DFT results

Within a learned potential (on structures that it relaxed and DFT didn't), LiFeO2 in Fd-3m (ion: Li, by: vacancy, directions: 1) is found to have a diffusion barrier of lithium vacancies along the easiest route, computed with a machine-learning force field (MLFF) of 0.26 eV.